Relaxed structures from a DFT study of CH4 adsorbed on bare WC(0001), ending in W

They can include metastable forms and reference structures, such as a clean host or a free molecule. Learned potentials proposed many of the starting structures, and made any amorphous part.

A slab (C37H4W48), relaxed in r2SCAN+rVV10 with the first 36 atoms held:
89
Lattice="10.0706 0 0 -5.0353 8.7213 0 0 0 25" pbc="T T F"
W 0 0 5
W 5.035 0 5
W 2.518 1.454 5
W 7.553 1.454 5
W 0 2.907 5
W 5.035 2.907 5
W -2.518 4.361 5
W 2.518 4.361 5
W 0 5.814 5
W 5.035 5.814 5
W -2.518 7.268 5
W 2.518 7.268 5
C 1.679 0 6.416
C 6.714 0 6.416
C -0.839 1.454 6.416
C 4.196 1.454 6.416
C 1.679 2.907 6.416
C 6.714 2.907 6.416
C -0.839 4.361 6.416
C 4.196 4.361 6.416
C -3.357 5.814 6.416
C 1.679 5.814 6.416
C -0.839 7.268 6.416
C 4.196 7.268 6.416
W 0 0 7.833
W 5.035 0 7.833
W 2.518 1.454 7.833
W 7.553 1.454 7.833
W 0 2.907 7.833
W 5.035 2.907 7.833
W -2.518 4.361 7.833
W 2.518 4.361 7.833
W 0 5.814 7.833
W 5.035 5.814 7.833
W -2.518 7.268 7.833
W 2.518 7.268 7.833
C 1.679 0.001 9.253
C 6.714 0.001 9.253
C -0.839 1.454 9.253
C 4.196 1.454 9.253
C 1.679 2.908 9.253
C 6.714 2.908 9.254
C -0.84 4.361 9.254
C 4.196 4.361 9.253
C -3.356 5.814 9.254
C 1.679 5.815 9.253
C -0.839 7.268 9.253
C 4.196 7.268 9.253
W 0 0 10.671
W 5.035 0 10.671
W 2.518 1.454 10.671
W 7.553 1.454 10.671
W -0.001 2.908 10.671
W 5.036 2.908 10.671
W -2.518 4.361 10.673
W 2.518 4.361 10.671
W -0.001 5.814 10.671
W 5.036 5.814 10.671
W -2.518 7.267 10.671
W 2.518 7.268 10.671
C 4.195 1.451 12.104
C 9.23 1.452 12.104
C 1.678 2.906 12.104
C 6.714 2.907 12.107
C -0.842 4.359 12.107
C 4.195 4.359 12.104
C 1.678 5.812 12.104
C 6.713 5.811 12.107
C -0.84 7.266 12.104
C 4.195 7.266 12.104
C -3.358 8.72 12.104
C 1.677 8.719 12.104
W 10.07 0 13.461
W 2.517 1.453 13.462
W 7.551 1.451 13.46
W 0.002 2.906 13.46
W 5.033 2.904 13.459
W 2.518 4.36 13.461
W 7.552 4.359 13.475
W 0.002 5.814 13.46
W 5.034 5.816 13.459
W -2.52 7.269 13.459
W 2.517 7.267 13.462
W -0.001 8.72 13.461
H 7.607 3.967 16.06
H -2.127 5.575 16.763
C -2.679 4.647 16.895
H 6.323 4.85 16.926
H -2.361 4.15 17.811

A slab (C37H4W48), relaxed in r2SCAN+rVV10 with the first 36 atoms held:
89
Lattice="10.0706 0 0 -5.0353 8.7213 0 0 0 25" pbc="T T F"
W 0 0 5
W 5.035 0 5
W 2.518 1.454 5
W 7.553 1.454 5
W 0 2.907 5
W 5.035 2.907 5
W -2.518 4.361 5
W 2.518 4.361 5
W 0 5.814 5
W 5.035 5.814 5
W -2.518 7.268 5
W 2.518 7.268 5
C 1.679 0 6.416
C 6.714 0 6.416
C -0.839 1.454 6.416
C 4.196 1.454 6.416
C 1.679 2.907 6.416
C 6.714 2.907 6.416
C -0.839 4.361 6.416
C 4.196 4.361 6.416
C -3.357 5.814 6.416
C 1.679 5.814 6.416
C -0.839 7.268 6.416
C 4.196 7.268 6.416
W 0 0 7.833
W 5.035 0 7.833
W 2.518 1.454 7.833
W 7.553 1.454 7.833
W 0 2.907 7.833
W 5.035 2.907 7.833
W -2.518 4.361 7.833
W 2.518 4.361 7.833
W 0 5.814 7.833
W 5.035 5.814 7.833
W -2.518 7.268 7.833
W 2.518 7.268 7.833
C 1.679 0.001 9.253
C 6.714 0.001 9.253
C -0.839 1.454 9.253
C 4.196 1.454 9.253
C 1.679 2.908 9.253
C 6.714 2.908 9.254
C -0.84 4.361 9.254
C 4.197 4.361 9.253
C -3.356 5.814 9.254
C 1.679 5.815 9.253
C -0.839 7.268 9.253
C 4.196 7.268 9.253
W 0 0 10.671
W 5.035 0 10.671
W 2.518 1.454 10.671
W 7.553 1.454 10.671
W -0.001 2.908 10.671
W 5.036 2.908 10.671
W -2.518 4.361 10.673
W 2.518 4.361 10.671
W -0.001 5.814 10.671
W 5.036 5.814 10.671
W -2.518 7.267 10.671
W 2.518 7.268 10.671
C 4.195 1.452 12.104
C 9.23 1.452 12.104
C 1.678 2.906 12.104
C 6.713 2.907 12.107
C -0.842 4.359 12.107
C 4.195 4.359 12.104
C 1.678 5.812 12.104
C 6.714 5.811 12.108
C -0.84 7.266 12.104
C 4.195 7.267 12.104
C -3.358 8.72 12.104
C 1.677 8.719 12.104
W -0.001 0 13.461
W 2.517 1.453 13.462
W 7.551 1.451 13.459
W 0.002 2.906 13.459
W 5.034 2.904 13.459
W -2.518 4.36 13.475
W 2.518 4.36 13.461
W 0.002 5.813 13.46
W 5.033 5.816 13.46
W -2.519 7.269 13.46
W 2.517 7.267 13.462
W -0.001 8.72 13.461
H -2.598 4.764 16.078
H 8.108 3.187 16.637
C 7.48 4.035 16.9
H 6.46 3.701 17.082
H -2.191 4.537 17.78

A slab (C37H4W48), relaxed in r2SCAN+rVV10 with the first 36 atoms held:
89
Lattice="10.0706 0 0 -5.0353 8.7213 0 0 0 25" pbc="T T F"
W 0 0 5
W 5.035 0 5
W 2.518 1.454 5
W 7.553 1.454 5
W 0 2.907 5
W 5.035 2.907 5
W -2.518 4.361 5
W 2.518 4.361 5
W 0 5.814 5
W 5.035 5.814 5
W -2.518 7.268 5
W 2.518 7.268 5
C 1.679 0 6.416
C 6.714 0 6.416
C -0.839 1.454 6.416
C 4.196 1.454 6.416
C 1.679 2.907 6.416
C 6.714 2.907 6.416
C -0.839 4.361 6.416
C 4.196 4.361 6.416
C -3.357 5.814 6.416
C 1.679 5.814 6.416
C -0.839 7.268 6.416
C 4.196 7.268 6.416
W 0 0 7.833
W 5.035 0 7.833
W 2.518 1.454 7.833
W 7.553 1.454 7.833
W 0 2.907 7.833
W 5.035 2.907 7.833
W -2.518 4.361 7.833
W 2.518 4.361 7.833
W 0 5.814 7.833
W 5.035 5.814 7.833
W -2.518 7.268 7.833
W 2.518 7.268 7.833
C 1.679 0.001 9.253
C 6.714 0.001 9.253
C -0.839 1.454 9.253
C 4.196 1.454 9.253
C 1.679 2.908 9.253
C 6.714 2.908 9.254
C -0.84 4.361 9.254
C 4.197 4.361 9.253
C -3.357 5.814 9.254
C 1.679 5.815 9.253
C -0.839 7.268 9.253
C 4.196 7.268 9.253
W 0 0 10.671
W 5.035 0 10.671
W 2.518 1.454 10.671
W 7.553 1.454 10.671
W 0 2.908 10.671
W 5.036 2.908 10.671
W -2.518 4.361 10.673
W 2.518 4.361 10.671
W 0 5.814 10.671
W 5.036 5.814 10.671
W -2.518 7.268 10.671
W 2.518 7.268 10.671
C 4.195 1.452 12.105
C 9.23 1.452 12.104
C 1.678 2.906 12.105
C 6.714 2.907 12.106
C -0.842 4.359 12.107
C 4.195 4.359 12.104
C 1.678 5.812 12.105
C 6.713 5.811 12.106
C -0.84 7.266 12.104
C 4.195 7.266 12.105
C -3.358 8.72 12.104
C 1.677 8.72 12.104
W -0.001 0 13.461
W 2.517 1.453 13.462
W 7.551 1.452 13.46
W 0.001 2.906 13.46
W 5.034 2.905 13.459
W 2.518 4.36 13.461
W 7.552 4.36 13.472
W 0.001 5.814 13.46
W 5.034 5.815 13.46
W -2.519 7.269 13.46
W 2.517 7.267 13.462
W -0.001 8.72 13.461
H -2.145 4.388 16.159
H 6.416 3.712 16.826
H 6.728 5.464 16.924
C 7.18 4.475 16.959
H -2.378 4.329 17.91

A slab (C37H4W48), relaxed in r2SCAN+rVV10 with the first 36 atoms held:
89
Lattice="10.0706 0 0 -5.0353 8.7213 0 0 0 25" pbc="T T F"
W 0 0 5
W 5.035 0 5
W 2.518 1.454 5
W 7.553 1.454 5
W 0 2.907 5
W 5.035 2.907 5
W -2.518 4.361 5
W 2.518 4.361 5
W 0 5.814 5
W 5.035 5.814 5
W -2.518 7.268 5
W 2.518 7.268 5
C 1.679 0 6.416
C 6.714 0 6.416
C -0.839 1.454 6.416
C 4.196 1.454 6.416
C 1.679 2.907 6.416
C 6.714 2.907 6.416
C -0.839 4.361 6.416
C 4.196 4.361 6.416
C -3.357 5.814 6.416
C 1.679 5.814 6.416
C -0.839 7.268 6.416
C 4.196 7.268 6.416
W 0 0 7.833
W 5.035 0 7.833
W 2.518 1.454 7.833
W 7.553 1.454 7.833
W 0 2.907 7.833
W 5.035 2.907 7.833
W -2.518 4.361 7.833
W 2.518 4.361 7.833
W 0 5.814 7.833
W 5.035 5.814 7.833
W -2.518 7.268 7.833
W 2.518 7.268 7.833
C 1.679 0.001 9.253
C 6.714 0.001 9.253
C -0.839 1.455 9.254
C 4.196 1.454 9.254
C 1.678 2.908 9.254
C 6.714 2.908 9.253
C -0.839 4.361 9.254
C 4.196 4.361 9.254
C -3.357 5.815 9.253
C 1.679 5.815 9.253
C -0.839 7.268 9.253
C 4.196 7.268 9.253
W 0 0.001 10.671
W 5.035 0 10.671
W 2.517 1.454 10.671
W 7.553 1.454 10.671
W 0 2.907 10.673
W 5.035 2.907 10.671
W -2.517 4.361 10.671
W 2.517 4.361 10.671
W 0 5.814 10.671
W 5.035 5.814 10.671
W -2.518 7.268 10.671
W 2.518 7.268 10.671
C -0.839 1.453 12.106
C 4.195 1.452 12.104
C 1.675 2.905 12.107
C 6.713 2.906 12.104
C -0.839 4.357 12.107
C 4.195 4.359 12.104
C 1.677 5.812 12.104
C 6.712 5.813 12.104
C -0.841 7.266 12.104
C 4.195 7.266 12.104
C -3.358 8.72 12.104
C 1.677 8.719 12.104
W 5.035 -0.001 13.462
W 2.52 1.452 13.46
W 7.552 1.451 13.459
W 0 2.907 13.474
W 5.036 2.907 13.461
W 2.519 4.36 13.46
W 7.551 4.362 13.459
W -0.002 5.815 13.46
W 5.035 5.814 13.462
W -2.519 7.268 13.461
W 2.517 7.266 13.461
W 5.033 8.719 13.459
H 0.324 3.112 16.075
H -1.296 2.725 16.724
C -0.226 2.646 16.903
H 0.064 1.6 16.977
H 0.041 3.18 17.815

A slab (C37H4W48), relaxed in rev-vdW-DF2 with the first 36 atoms held:
89
Lattice="10.1008 0 0 -5.0504 8.7475 0 0 0 25.075" pbc="T T F"
W 0 0 5.015
W 5.05 0 5.015
W 2.526 1.458 5.015
W 7.576 1.458 5.015
W 0 2.916 5.015
W 5.05 2.916 5.015
W -2.526 4.374 5.015
W 2.526 4.374 5.015
W 0 5.831 5.015
W 5.05 5.831 5.015
W -2.526 7.29 5.015
W 2.526 7.29 5.015
C 1.684 0 6.435
C 6.734 0 6.435
C -0.842 1.458 6.435
C 4.209 1.458 6.435
C 1.684 2.916 6.435
C 6.734 2.916 6.435
C -0.841 4.374 6.435
C 4.209 4.374 6.435
C -3.367 5.831 6.435
C 1.684 5.831 6.435
C -0.842 7.29 6.435
C 4.209 7.29 6.435
W 0 0 7.856
W 5.05 0 7.856
W 2.526 1.458 7.856
W 7.576 1.458 7.856
W 0 2.916 7.856
W 5.05 2.916 7.856
W -2.526 4.374 7.856
W 2.526 4.374 7.856
W 0 5.831 7.856
W 5.05 5.831 7.856
W -2.526 7.29 7.856
W 2.526 7.29 7.856
C 1.684 0.001 9.281
C 6.734 0.001 9.281
C -0.842 1.459 9.281
C 4.209 1.458 9.281
C 1.684 2.916 9.281
C 6.734 2.917 9.282
C -0.842 4.374 9.282
C 4.209 4.374 9.281
C -3.367 5.832 9.282
C 1.684 5.832 9.281
C -0.842 7.29 9.281
C 4.209 7.29 9.281
W 0 0 10.704
W 5.05 0 10.703
W 2.525 1.458 10.704
W 7.576 1.458 10.704
W 0 2.916 10.704
W 5.051 2.916 10.704
W -2.525 4.374 10.705
W 2.526 4.374 10.703
W 0 5.832 10.704
W 5.051 5.832 10.704
W -2.525 7.289 10.704
W 2.525 7.29 10.704
C 4.208 1.456 12.141
C 9.258 1.457 12.141
C 1.683 2.915 12.141
C 6.734 2.916 12.144
C -0.844 4.372 12.143
C 4.208 4.372 12.141
C 1.683 5.83 12.141
C 6.734 5.829 12.143
C -0.843 7.288 12.141
C 4.208 7.289 12.141
C -3.368 8.747 12.141
C 1.682 8.746 12.141
W -0.001 0 13.5
W 2.525 1.458 13.501
W 7.575 1.456 13.5
W 0.002 2.915 13.5
W 5.049 2.914 13.499
W -2.525 4.373 13.51
W 2.526 4.373 13.5
W 0.002 5.832 13.499
W 5.049 5.833 13.499
W -2.526 7.291 13.499
W 2.525 7.29 13.501
W 0 8.747 13.5
H 7.47 3.964 16.203
H -1.921 5.492 16.834
C -2.578 4.647 17.07
H 6.514 5.01 17.297
H -2.173 4.085 17.921

A slab (C37H4W48), relaxed in vdW-DF2 with the first 36 atoms held:
89
Lattice="10.3133 0 0 -5.1566 8.9315 0 0 0 25.6025" pbc="T T F"
W 0 0 5.12
W 5.156 0 5.12
W 2.579 1.489 5.12
W 7.735 1.489 5.12
W 0 2.977 5.12
W 5.156 2.977 5.12
W -2.579 4.466 5.12
W 2.579 4.466 5.12
W 0 5.954 5.12
W 5.156 5.954 5.12
W -2.579 7.443 5.12
W 2.579 7.443 5.12
C 1.719 0 6.571
C 6.876 0 6.571
C -0.859 1.489 6.571
C 4.297 1.489 6.571
C 1.719 2.977 6.571
C 6.876 2.977 6.571
C -0.859 4.466 6.571
C 4.297 4.466 6.571
C -3.438 5.954 6.571
C 1.72 5.954 6.571
C -0.859 7.443 6.571
C 4.297 7.443 6.571
W 0 0 8.022
W 5.156 0 8.022
W 2.579 1.489 8.022
W 7.735 1.489 8.022
W 0 2.977 8.022
W 5.156 2.977 8.022
W -2.579 4.466 8.022
W 2.579 4.466 8.022
W 0 5.954 8.022
W 5.156 5.954 8.022
W -2.579 7.443 8.022
W 2.579 7.443 8.022
C 1.719 0.001 9.474
C 6.876 0.001 9.474
C -0.859 1.489 9.474
C 4.297 1.489 9.474
C 1.719 2.978 9.474
C 6.876 2.978 9.474
C -0.859 4.466 9.474
C 4.297 4.466 9.474
C -3.438 5.955 9.474
C 1.719 5.955 9.474
C -0.859 7.443 9.474
C 4.297 7.444 9.474
W 0 0 10.924
W 5.157 0 10.924
W 2.578 1.489 10.924
W 7.735 1.489 10.924
W 0 2.977 10.924
W 5.157 2.977 10.924
W -2.578 4.466 10.924
W 2.578 4.466 10.924
W 0 5.955 10.924
W 5.157 5.955 10.924
W -2.578 7.443 10.924
W 2.578 7.443 10.924
C 4.296 1.487 12.39
C 9.453 1.487 12.39
C 1.718 2.976 12.39
C 6.875 2.976 12.39
C -0.861 4.464 12.39
C 4.296 4.464 12.39
C 1.718 5.953 12.39
C 6.874 5.953 12.389
C -0.86 7.441 12.39
C 4.296 7.442 12.39
C -3.439 8.93 12.39
C 1.718 8.93 12.39
W 0 0 13.778
W 5.156 -0.001 13.778
W 2.578 1.488 13.778
W 7.734 1.488 13.777
W 0 2.977 13.777
W 5.156 2.977 13.777
W -2.579 4.466 13.778
W 2.578 4.466 13.778
W 0 5.954 13.777
W 5.157 5.955 13.777
W -2.579 7.442 13.777
W 2.578 7.443 13.778
H 7.719 4.14 17.208
H 6.319 5.173 17.583
H -2.354 5.864 17.578
C 7.367 4.979 17.811
H 7.474 4.733 18.867
